compound	symmetry	case	functional	remark	me* [m₀]	expt.
ScGe2SbSe5	P3m1	-	GLLB-SC	doubtful	0.59	-
zinc cadmium telluride (Zn2CdTe3)	Cmc2_1	-	r²SCAN	-	0.11	-
Y4O4SeTe	C2/m	-	LAK	-	2.40	-
PbSc2Te4	R-3m	-	LDA	-	0.82	-
Mg2SSe	R-3m	+2.4% equibiaxial strain in (11-20)	GGA-PBEsol	doubtful	0.31	-
strontium iron titanium oxide (SrFe2TiO6)	R3	-	GGA-PBEsol	doubtful	4.04	-
Al6AsSb5	Cm	-	GGA-PBEsol	-	0.12	-
InTe (indium monotelluride)	P-6m2	+0.75% equibiaxial strain in (0001)	r²SCAN	-	0.08	unstrained InTe (tetragonal, I4/mcm): electron mass 0.09 m_e